Calculated properties

formula  space group  case  method  remark  result
uncovered (111) face of copper  -  C atom (bonded to 3 H and Al; one of 2 alike) of intact adsorbed AlMe2(OiPr), coverage = 0.67/nm2  PBEsol ΔSCF on r2SCAN+rVV10 geometries  not checked against measurements  ΔBE (C 1s, adsorbate-free surface WF added) vs. C bonded to 3 H and Al in the gas-phase DMAI monomer, AlMe2(OiPr) -1.88 eV
cubic diamond (carbon)  -  Ir_C, charge +1, atom: C with 4 C at 1.51 to 1.56 Å and 1 Ir at 2.59 Å, 2.6 Å from the defect  HSE06 ΔSCF on r2SCAN geometries  such values missed their lab check; one k-point can split like atoms by about 0.3 eV  C 1s XPS chemical shift relative to the defect-free host 0.86 eV
amorphous Si3N4 slab terminated by NH2 (4.3 nm⁻²) and NH (4.3 nm⁻²)  -  C atom (in C11H20O2; bonded to 3 H and C; one of 6 alike) of reacted 2,2,6,6-tetramethyl-3,5-heptanedione (enol) (inserted into a surface Si-N bond), coverage = 0.43/nm2  HSE06 ΔSCF on r2SCAN+rVV10 geometries  not checked against measurements; one small patch, and a learned potential made the glass; the surface is metastable, as it has a lower form; other products may be lower  core-level C 1s binding-energy shift (relative to C bonded to 3 H and C in gaseous Hthd, a mean over 6 such atoms) -1.77 eV
adsorbate-free (100) surface of Si0.5Ge0.5 with p(2×2)-ordered tilted dimers  -  C atom (in C9H17HfN2; bonded to H, 2 C and Hf; one of 5 alike) of reacted HfCp(NMe2)3 (split into C9H17HfN2 (on Ge) and C2H6N (on Si)), coverage = 0.82/nm2  HSE06 ΔSCF on r2SCAN+rVV10 geometries  not checked against measurements; one random arrangement of the alloy; other products may be lower  C 1s binding energy shift relative to C bonded to H, 2 C and Hf in gas-phase HfCp(NMe2)3 -0.15 eV
OH-covered β-Ga2O3(010) (terminal hydroxyl density 5.8 nm⁻², bridging hydroxyl density 5.8 nm⁻²)  -  C atom (in CH3Ga; bonded to 3 H and Ga) of the adsorbed product of the step O-H* + O-GaMe2* → (O)2GaMe* + CH4 (earlier: GaMe3 binds at O-H and loses Me as CH4), coverage = 0.73/nm2  r2SCAN ΔSCF on r2SCAN+rVV10 geometries  not checked against measurements; the product may have lower forms  C 1s core-level shift relative to C bonded to 3 H and Ga in gas-phase GaMe3 -1.07 eV; initial-state C 1s CLS vs. C bonded to 3 H and Ga in gas-phase GaMe3 -0.12 eV; C 1s core-level shift, final-state (screening) term, referenced to C bound to 3 H and Ga in gaseous Ga(CH3)3 -0.95 eV
4H-silicon carbide  No. 186  Ti_Si–V_C center, 4H polytype, charge -2, on the C site with 4 Si at 1.88 to 1.90 Å and the Si site with 4 C at 1.88 to 1.89 Å, atom: C with 3 Si at 1.85 to 1.86 Å and 1 Ti at 2.19 Å, 2.2 Å from the defect  r2SCAN ΔSCF  such values missed their lab check  C 1s XPS chemical shift vs. the equivalent site in the defect-free crystal -1.40 eV; C 1s core-level binding energy shift relative to the average over C sites in the perfect crystal -1.37 eV; initial-state component of the carbon 1s XPS chemical shift, referenced to the same crystallographic site in the defect-free host -1.21 eV; ΔEB(C 1s) due to final-state effects (vs. the same site in the pristine host) -0.19 eV
uncovered (111) face of iridium  -  C atom (bonded to H, 2 C and Ru; C-C 1.50 Å, C-Ru 2.16 Å) of intact adsorbed RuCp2, coverage = 0.98/nm2  r2SCAN ΔSCF on r2SCAN+rVV10 geometries  not checked against measurements; partly dissociated, with a bond stretched by over 18%; at best metastable, as a reacted form is lower  work-function-corrected C 1s BE shift (adsorbate-free surface Φ added) relative to C bonded to H, 2 C and Ru in gas-phase Ru(C5H5)2 -1.03 eV; initial-state part of the C 1s shift (relative to C bonded to H, 2 C and Ru in gaseous RuCp2, after adding the adsorbate-free surface's work function) 1.54 eV; final-state (screening) part of the C 1s shift (relative to C bonded to H, 2 C and Ru in gaseous RuCp2, after adding the adsorbate-free surface's work function) -2.57 eV
uncovered (110) face of molybdenum  -  C atom (in CH3O; bonded to 3 H and O) of reacted Si(nPr)(OMe)3 (split into C5H13O2Si (on Mo) and CH3O (on Mo)), coverage = 0.65/nm2  PBEsol ΔSCF on r2SCAN+rVV10 geometries  not checked against measurements; other products may be lower  core-level C 1s binding-energy shift (relative to C bonded to 3 H and O in gaseous Si(nPr)(OMe)3, a mean over 3 such atoms, after adding the adsorbate-free surface's work function) -1.31 eV
α-cristobalite SiO2(101) with 4.9 single silanols per nm²  -  C atom (bonded to 3 H and C; one of 6 alike) of intact adsorbed Al(iBu)3, coverage 0.61 per nm²  PBEsol ΔSCF on r2SCAN+rVV10 geometries  not checked against measurements  core-level C 1s binding-energy shift (relative to C bonded to 3 H and C in gaseous Al(iBu)3, a mean over 6 such atoms) -0.71 eV
bare (10-10) face of AlN  -  C atom (bonded to 2 F and C) of intact adsorbed hexafluorobutadiene, coverage = 1.08/nm2  HSE06 ΔSCF on r2SCAN+rVV10 geometries  not checked against measurements; at best metastable, as a reacted form is lower; less sure, as electrons probably drifted into a level that the hole pulls down  C 1s core-level shift with respect to C bound to 2 F and another C in gaseous C4F6 -1.36 eV
4H-SiC with SiO2 films on its polar faces (model 3)  -  C atom (bonded to 3 Si at 1.87 to 2.00 Å and 1 P at 1.90 Å; bonded to the added P; 1.3 Å into the 4H-SiC from the interface at the Si face (0001) of 4H-SiC) at a Si dangling bond (backed by three C) with P in place of the Si (charge 0; 0.5 Å into the 4H-SiC from the interface at the Si face (0001) of 4H-SiC) in a stack  r2SCAN ΔSCF on HSE06 geometries  atoms' shifts narrowly missed their lab check; one small model of the interface  C 1s binding energy minus its average over interior sites of the 4H-SiC without the defect 0.49 eV
bare monoclinic HfO2(-111)  -  C atom (in C4H12NSi; bonded to 2 H, N and C; one of 2 alike) of the adsorbed product of the step SiH2(NEt2)2 → SiH2(NEt2)* + NEt2*, coverage 0.76 per nm²  HSE06 ΔSCF on r2SCAN+rVV10 geometries  not checked against measurements; the product may have lower forms  C 1s XPS binding-energy shift from gaseous BDEAS C bonded to 2 H, N and C 0.08 eV
Ru(0001)-(2×2) with 0.25 ML of O in hcp sites  -  C atom (bonded to 3 H and C; one of 6 alike) of intact adsorbed 2,2,6,6-tetramethyl-3,5-heptanedione (enol), coverage = 0.57/nm2  r2SCAN ΔSCF on r2SCAN+rVV10 geometries  not checked against measurements  core-level C 1s binding-energy shift (relative to C bonded to 3 H and C in gaseous Hthd, a mean over 6 such atoms, after adding the adsorbate-free surface's work function) -0.31 eV; initial-state part of the C 1s shift (relative to C bonded to 3 H and C in gaseous Hthd, a mean over 6 such atoms, after adding the adsorbate-free surface's work function) 1.18 eV; final-state (screening) part of the C 1s shift (relative to C bonded to 3 H and C in gaseous Hthd, a mean over 6 such atoms, after adding the adsorbate-free surface's work function) -1.49 eV
amorphous Ta2O5 surface with OH at an areal density of 4.7 nm⁻²  -  C atom (in C4H10Al; bonded to 3 H and C; C-C 1.54 Å) of the adsorbed product of the step O-H* + AlEt3 → O-AlEt2* + C2H6, coverage = 0.79/nm2  HSE06 ΔSCF on r2SCAN+rVV10 geometries  not checked against measurements; one small patch, and a learned potential made the glass; the surface is metastable, as it has a lower form; the product may have lower forms  ΔEB(C 1s) relative to C bound to 3 H and C in the free Al(C2H5)3 molecule -1.62 eV
hydroxylated hexagonal La2O3(0001) surface at a coverage of 10.0 OH nm⁻²  -  C atom (in C6H16N2Zr; bonded to 2 H, N and C; one of 2 alike) of the adsorbed product of the step O-H* + O-Zr(NEtMe)3* → (O)2Zr(NEtMe)2* + HNEtMe (earlier: Zr(NEtMe)4 binds at O-H and loses NEtMe as HNEtMe), coverage = 0.83/nm2  PBEsol ΔSCF on r2SCAN+rVV10 geometries  not checked against measurements; one of several forms of this termination; the surface is metastable, as it has a lower form; the product may have lower forms; a little less sure, as it converged slowly  ΔEB(C 1s) relative to gas-phase tetrakis(ethylmethylamino)zirconium (C bonded to 2 H, N and C) -1.69 eV
Si(100)-(2×1), with one H on each dimer atom  -  C atom (in C8H11O2Si; bonded to H and 2 C; one of 5 alike) of the adsorbed product of the step Si-H* + SiPh(OMe)3 → Si-SiPh(OMe)2* + MeOH, coverage 0.85 per nm²  PBEsol ΔSCF on r2SCAN+rVV10 geometries  not checked against measurements; the product may have lower forms; less sure, as electrons probably drifted into a level that the hole pulls down  core-level C 1s binding-energy shift (relative to C bonded to H and 2 C in gaseous SiPh(OMe)3, a mean over 2 such atoms) -0.87 eV
amorphous InGaZnO4 surface with OH at an areal density of 6.9 nm⁻²  -  C atom (in C8H18N2W; bonded to N and 3 C; one of 2 alike) of the adsorbed product of the step O-H* + O-W(NtBu)2(NMe2)* → (O)2W(NtBu)2* + HNMe2 (earlier: W(NtBu)2(NMe2)2 binds at O-H and loses NMe2 as HNMe2), coverage = 0.86/nm2  PBEsol ΔSCF on r2SCAN+rVV10 geometries  not checked against measurements; one small patch, and a learned potential made the glass; the surface is metastable, as it has a lower form; the product may have lower forms  core-level C 1s binding-energy shift (relative to C bonded to N and 3 C in gaseous W(NtBu)2(NMe2)2) -0.27 eV
hydroxylated monoclinic ZrO2 (-111) facet with 4.5 μ-OH groups per nm²  -  C atom (in C6H17HfN2O; bonded to 3 H and N; one of 2 alike) of the adsorbed product of the step O-Hf(NEtMe)3* + H2O → O-Hf(NEtMe)2(OH)* + HNEtMe (earlier: Hf(NEtMe)4 binds at O-H and loses NEtMe as HNEtMe), coverage = 0.75/nm2  PBEsol ΔSCF on r2SCAN+rVV10 geometries  not checked against measurements; the product may have lower forms  C 1s binding-energy shift relative to gas-phase Hf(NEtMe)4 (C bonded to 3 H and N), averaged over 4 atoms of this kind -0.38 eV
bare (100) face of TiN  -  C atom (bonded to H and 2 C; one of 5 alike) of intact adsorbed PhSH, coverage = 0.86/nm2  RPBE ΔSCF on r2SCAN+rVV10 geometries  not checked against measurements  core-level C 1s binding-energy shift (relative to C bonded to H and 2 C in gaseous PhSH, a mean over 5 such atoms, after adding the adsorbate-free surface's work function) -2.59 eV
bare MgO(100)  -  C atom (bonded to 3 H and C; one of 3 alike) of intact adsorbed GaEt3, coverage 0.71 per nm²  PBEsol ΔSCF on r2SCAN+rVV10 geometries  not checked against measurements  C 1s core-level shift (CLS) referenced to the C atom with 3 H and one C as neighbors in an isolated GaEt3 molecule -1.21 eV
adsorbate-free Ge(100) with buckled Ge-Ge dimers in a p(2×2) arrangement  -  C atom (in CH2; bonded to 2 H, and to 2 Ge of the surface) of reacted CH2 (inserted into a surface Ge-Ge bond), coverage = 0.78/nm2  PBEsol ΔSCF on r2SCAN+rVV10 geometries  not checked against measurements; other products may be lower  XPS chemical shift of C 1s vs. C bonded to 4 H in CH4(g) -2.44 eV
bare (110) face of RuAl  -  C atom (bonded to H, 2 C and Ru; one of 4 alike) of intact adsorbed tricarbonyl(1,3-cyclohexadiene)ruthenium, coverage = 1.00/nm2  RPBE ΔSCF on r2SCAN+rVV10 geometries  not checked against measurements  core-level C 1s binding-energy shift (relative to C bonded to H, 2 C and Ru in gaseous Ru(chd)(CO)3, a mean over 4 such atoms, after adding the adsorbate-free surface's work function) -1.99 eV
uncovered (110) face of tungsten  -  C atom (bonded to 2 H and C, and to 3 W of the surface; one of 2 alike) of intact adsorbed (2,4-dimethylpentadienyl)(ethylcyclopentadienyl)ruthenium, coverage = 0.88/nm2  RPBE ΔSCF on r2SCAN+rVV10 geometries  not checked against measurements; partly dissociated, with a bond stretched by over 18%  core-level C 1s binding-energy shift (relative to C bonded to 2 H, C and Ru in gaseous Ru(EtCp)(dmpd), after adding the adsorbate-free surface's work function) 0.21 eV
bare (10-10) face of GaN  -  C atom (in C8H13Pt; bonded to 3 C, and to N of the surface) of reacted Pt(MeCp)Me3 (split into C8H13Pt (on Ga and N) and CH3 (on Ga)), coverage = 1.01/nm2  r2SCAN ΔSCF on r2SCAN+rVV10 geometries  not checked against measurements; other products may be lower  core-level C 1s binding-energy shift (relative to C bonded to 3 C and Pt in gaseous Pt(MeCp)Me3) 1.06 eV; initial-state part of the C 1s shift (relative to C bonded to 3 C and Pt in gaseous Pt(MeCp)Me3) 2.12 eV; final-state (screening) part of the C 1s shift (relative to C bonded to 3 C and Pt in gaseous Pt(MeCp)Me3) -1.06 eV
bare Ti(0001)  -  C atom (in C4H10NSi; bonded to 2 H and Si, and to 2 Ti of the surface) of reacted SiMe2(NMe2)2 (split into C4H10NSi (on Ti), 2 × H (on Ti) and C2H6N (on Ti)), coverage 0.84 per nm²  r2SCAN ΔSCF on r2SCAN+rVV10 geometries  not checked against measurements; other products may be lower  work-function-corrected C 1s BE shift (adsorbate-free surface Φ added) relative to C bonded to 3 H and Si in gas-phase Me2Si(NMe2)2 -1.37 eV; initial-state part of the C 1s shift (relative to C bonded to 3 H and Si in gaseous SiMe2(NMe2)2, after adding the adsorbate-free surface's work function) 2.22 eV; final-state (screening) part of the C 1s shift (relative to C bonded to 3 H and Si in gaseous SiMe2(NMe2)2, after adding the adsorbate-free surface's work function) -3.59 eV
hydroxyl-terminated wurtzite ZnO(0001) with bridging OH at a surface density of 5.6 nm⁻²  -  C atom (in C5H13InNO; bonded to 2 H, N and C) of the adsorbed product of the step O-InMe(dmp)* + H2O → O-In(OH)(dmp)* + CH4 (earlier: InMe2(dmp) binds at O-H and loses Me as CH4; dmp = 3-dimethylaminopropyl), coverage = 0.92/nm2  HSE06 ΔSCF on r2SCAN+rVV10 geometries  not checked against measurements; the slab has an unscreened polarization field; the product may have lower forms  core-level C 1s binding-energy shift (relative to C bonded to 2 H, N and C in gaseous InMe2(dmp)) -1.88 eV
uncovered (111) face of rhodium  -  C atom (bonded to 3 H and O; one of 4 alike) of intact adsorbed Ti(OMe)4, coverage = 1.01/nm2  RPBE ΔSCF on r2SCAN+rVV10 geometries  not checked against measurements  core-level C 1s binding-energy shift (relative to C bonded to 3 H and O in gaseous Ti(OMe)4, after adding the adsorbate-free surface's work function) -1.43 eV
bare, unpassivated (101) surface of the anatase polymorph of TiO2  -  C atom (bonded to 3 H and C; one of 2 alike) of intact adsorbed acetylacetone (enol), coverage = 0.86/nm2  HSE06 ΔSCF on r2SCAN+rVV10 geometries  not checked against measurements  ΔBE(C 1s) relative to the C bonded to 3 H and C in gaseous acacH, average of 2 such atoms -0.19 eV
uncovered (111) face of platinum  -  C atom (bonded to H, 2 C and Hf; one of 5 alike) of intact adsorbed HfCp(NMe2)3, coverage = 0.94/nm2  PBEsol ΔSCF on r2SCAN+rVV10 geometries  not checked against measurements; the hole is probably overscreened in this small cell; a charge-transfer final state, so the main line may lie higher  core-level C 1s binding-energy shift (relative to C bonded to H, 2 C and Hf in gaseous HfCp(NMe2)3, after adding the adsorbate-free surface's work function) 0.99 eV
θ-TaN(0001), with a full layer of NH in the places of the next N  -  C atom (in C3H9Si; bonded to 3 H and Si; one of 3 alike) of the adsorbed product of the step N-H* + SiMe3(NMe2) → N-SiMe3* + HNMe2, coverage = 1.12/nm2  RPBE ΔSCF on r2SCAN+rVV10 geometries  not checked against measurements; an idealized termination; the program warned about the relaxation's electronic state; the slab is probably too thin, so it may be 0.4 eV off; the product may have lower forms; the hole is probably overscreened in this small cell  core-level C 1s binding-energy shift (relative to C bonded to 3 H and Si in gaseous SiMe3(NMe2), after adding the adsorbate-free surface's work function) -2.29 eV
hydroxylated bixbyite In2O3(111), with 3.4 bridging OH per nm²  -  C atom (in C9H17N2Zr; bonded to H, 2 C and Zr; one of 5 alike) of the adsorbed product of the step O-H* + ZrCp(NMe2)3 → O-Zr(C5H5)(NMe2)2* + HNMe2, coverage 0.56 per nm²  PBEsol ΔSCF on r2SCAN+rVV10 geometries  not checked against measurements; the product may have lower forms  C 1s core-level shift (CLS) vs. C bonded to H, 2 C and Zr in gas-phase ZrCp(NMe2)3 -0.36 eV